{"compound": "amorphous Al2O3 with 7.2 OH per nm²", "system": "reaction O-H* + MoO2Cl2 → O-MoO2Cl* + HCl at a full inhibitor layer of chlorotrimethylsilane (bound by SiMe3Cl + H* → SiC3H9* + HCl; 2.7 per nm²), 1.11 nm² cell, gas at 10 Pa", "method": "transition-state theory on rev-vdW-DF2//r²SCAN+rVV10", "remark": "not checked against measurements; one patch of a glass that a learned potential made; the slab has a lower form; with estimated vibrations", "kB T² d ln k/dT for the reaction from the adsorbed state at 400 °C [eV]": 0.84, "log10(k/s⁻¹) from the adsorbed state at 400 °C": 7.0, "log10(k_rev/s⁻¹) at 400 °C": 8.7, "log10 of the fraction of impinging molecules that react at 400 °C": -8.0}
{"compound": "ordered Ga0.125Al0.875N", "space_group": "Cm, monoclinic", "system": "C interstitial, an ordered alloy", "method": "G0W0 from r²SCAN + r²SCAN relaxation energies", "remark": "a lower state may be missing; the host's gap may be too narrow; not converged with the cell's size; not checked against measurements", "(+/2+) defect level above the top of the valence band [eV]": 2.15, "(0/+) defect level above the top of the valence band [eV]": 3.16, "(-/0) defect level above the top of the valence band [eV]": 3.88, "(2-/-) defect level above the top of the valence band [eV]": 4.79}
{"compound": "N solute at the Cu(111)∥bcc-Ta(110) CSL interface", "system": "one solute atom per 0.78 nm², matched at 14:10 surface cells, rotated by 10.2°, Ta strained by 3.1% and -2.7%", "method": "r2SCAN meta-GGA", "remark": "this method missed its lab check; an idealized interface, with no sites tried inside the Ta; the conductor would break within itself first", "Rice-Wang embrittlement energy per solute atom, signed negative for embrittlers and positive for cohesion enhancers, solute ending up on the Ta fracture surface [eV]": -0.77, "change in the Griffith work of interfacial separation due to the solute (solute on the Ta fracture surface) [J/m2]": -0.16}
{"compound": "RuO3 adsorbed on Ru(0001) precovered with 7.9 CO per nm²", "system": "1.02 nm² cell", "method": "rev-vdW-DF2", "adsorbate net charge from Bader charge analysis [e]": -1.01, "ΔΦ (after minus before adsorption) [eV]": 0.14, "upper end of the adsorbate's harmonic vibrational spectrum [cm-1]": 713}
{"compound": "low-density non-crystalline InGaZnO4 (mass density 5.24 g/cm³)", "system": "O atom (bonded to 2 In, 1 Ga and 1 Zn; to 2 In and 2 Zn without the defect; 2.20 Å from the defect) at an O vacancy (charge 0; the missing O was bonded to 2 In and 1 Ga; nearest metals In at 1.7 Å, In at 1.8 Å, Ga at 2.2 Å, Ga at 2.9 Å and In at 3.4 Å)", "method": "r2SCAN meta-GGA", "remark": "not checked against measurements; a learned potential made the glass; with the core hole its sign may differ", "initial-state ΔBE(O 1s) vs. the O mean in the defect-free film [eV]": -0.22, "initial-state chemical shift of the O 1s XPS binding energy from the same atom's defect-free value [eV]": 0.02}
{"compound": "substitutional Ga on the B site (Ga_B) in freestanding monolayer h-BN", "method": "HSE06 hybrid DFT", "remark": "such sites, shapes and spins missed their lab check", "total magnetic moment (spin only) in charge state 0 [Bohr magnetons]": 0.0, "nearest-neighbor Ga–N distance in charge state 0 [Å]": 1.77, "net atomic charge of Ga from Bader analysis, charge state 0 [e]": 1.69, "total magnetic moment (spin only) in charge state -1 [Bohr magnetons]": 1, "nearest-neighbor Ga–N distance in charge state -1 [Å]": 1.88, "net atomic charge of Ga from Bader analysis, charge state -1 [e]": 1.13}
{"compound": "zinc blende AlN with Li on 4.17% of the cation sites and V on 4.17% of the cation sites", "system": "stress-free, one quasi-random Al44Li2V2N48 cell", "method": "GGA-PBEsol", "remark": "not checked against measurements", "cell length a [Å]": 4.387}
{"compound": "Sc(C2H5)I2(a) → Sc(C2H4)I2(a) + H(a) on Al3Sc(111)-Al/Sc", "method": "rev-vdW-DF2", "remark": "the barrier may be too low, as DFT didn't follow the whole path", "C-H separation at the saddle point for the dissociating bond [Å]": 1.66, "imaginary frequency of the transition state (magnitude, rigid slab) [cm-1]": 790, "net Bader charge of the adsorbate at the transition state [e]": -0.56, "ZPVE correction to the forward barrier height [eV]": -0.15}